With r²SCAN+rVV10, we obtain for U₂NaCs₃Se₆ (C2/m, monoclinic) a μ_0M_s of 0.12 T and a Fermi-level spin polarization of 100 %.
Calculations on NiRh4CuIn2 (P4/mmm) with DFT-r2SCAN yield a μ_0M_s of 0.26 T and a Fermi-level spin polarization of -24 %.
With DFT-r2SCAN, we obtain for RhGaLi₄O₆ (C2, monoclinic) a μ_0M_s of 0.22 T and a Fermi-level spin polarization of -100 %.
Calculations on calcite-type chromium(III) borate with r²SCAN+U yield a μ_0M_s of 0.81 T.
With r²SCAN+rVV10, we obtain for CuAg₄Cl₈ (C2/m, monoclinic) a μ_0M_s of 0.002 T and a Fermi-level spin polarization of -55 %.
With r²SCAN+U, we obtain for PuNpO₄ (R3̄m, rhombohedral) a μ_0M_s of 1.02 T.
Calculations on IrMnMoGe (F4̄3m, cubic) with DFT-r2SCAN yield a μ_0M_s of 0.43 T and a Fermi-level spin polarization of 82 %.
Calculations on Hf2MoB6 (P6/mmm) with DFT-r2SCAN yield a μ_0M_s of 0.084 T and a Fermi-level spin polarization of -2 %.
With DFT-r2SCAN, we obtain for Rb2Cd3ZnF12 (R-3m) a μ_0M_s of 0.072 T and a Fermi-level spin polarization of -95 %.
Calculations on TiSc₂Rb₃Se₆ (C2/m, monoclinic) with r²SCAN+rVV10 yield a μ_0M_s of 0.037 T.
With DFT-r2SCAN, we obtain for Li5IrO6 (C2/m) a μ_0M_s of 0.23 T and a Fermi-level spin polarization of 100 %.
Calculations on Ni₁₅Fe₄Hf (P4/mmm, tetragonal) with DFT-r2SCAN yield a μ_0M_s of 1.12 T and a Fermi-level spin polarization of -58 %.
Calculations on CaEuAu2Ge2 (Imm2) with DFT-r2SCAN yield a μ_0M_s of 0.64 T and a Fermi-level spin polarization of 54 %.
Calculations on Y6CoS5 (C2/m) with DFT-r2SCAN yield a μ_0M_s of 0.045 T and a Fermi-level spin polarization of -100 %.
With r²SCAN+rVV10, we obtain for Ba2MnUTe5 (Cmc21) a μ_0M_s of 0.25 T.
Calculations on PtNi₂ (Pm, monoclinic) with DFT-r2SCAN yield a μ_0M_s of 0.63 T and a Fermi-level spin polarization of -74 %.
With DFT-r2SCAN, we obtain for half-Heusler IrMnSb (F4̄3m, cubic) a μ_0M_s of 0.70 T and a Fermi-level spin polarization of 17 %. Measurements on IrMnSb (F-43m) find a saturation moment per atom of 1.27 μB (C1_b half-Heusler).
With r²SCAN+U, we obtain for NpCrRa₂O₆ (Fm3̄m, cubic) a μ_0M_s of 0.079 T.
With DFT-r2SCAN, we obtain for CrS₂H (Pnma, orthorhombic) a μ_0M_s of 0.58 T.
Calculations on Pt₄Co₃Fe (Pmma, orthorhombic) with DFT-r2SCAN yield a μ_0M_s of 1.18 T and a Fermi-level spin polarization of -25 %.
Calculations on UCe₃Rb₄Se₈ (R3̄m, rhombohedral) with r²SCAN+rVV10 yield a μ_0M_s of 0.13 T.
With DFT-r2SCAN, we obtain for Am₂ZnBaO₅ (I4/mcm, tetragonal) a μ_0M_s of 1.07 T.
With DFT-r2SCAN, we obtain for FeMnCrAs (F4̄3m, cubic) a μ_0M_s of 0.45 T and a Fermi-level spin polarization of 93 %.
Calculations on CrW (Pm3̄m, cubic) with DFT-r2SCAN yield a μ_0M_s of 0.026 T and a Fermi-level spin polarization of -37 %.
Calculations on Co₂Fe₂V₂GeSi (P4̄m2, tetragonal) with DFT-r2SCAN yield a μ_0M_s of 0.51 T and a Fermi-level spin polarization of 92 %.
Calculations on Cu₅RhZr₆ (Cmmm, orthorhombic) with DFT-r2SCAN yield a μ_0M_s of 0.15 T and a Fermi-level spin polarization of -13 %.
With r²SCAN+rVV10, we obtain for PuAcCs₂S₄ (P2/m, monoclinic) a μ_0M_s of 0.22 T.
Calculations on Ti₈Gd₇O₂₆ (P1, triclinic) with r²SCAN+U yield a μ_0M_s of 0.17 T.
Calculations on Pd₂Y₅ (C2/c, monoclinic) with DFT-r2SCAN yield a μ_0M_s of 0.019 T and a Fermi-level spin polarization of 12 %.
Calculations on Cr₂CaCs₃Br₉ (P3̄m1, trigonal) with r²SCAN+U+rVV10 yield a μ_0M_s of 0.20 T and a Fermi-level spin polarization of 100 %.
Calculations on ZrMgSc₂ (R3m, rhombohedral) with DFT-r2SCAN yield a μ_0M_s of 0.016 T and a Fermi-level spin polarization of 4 %.
Calculations on VIn₂MgO₆ (P1, triclinic) with r²SCAN+U yield a μ_0M_s of 0.10 T.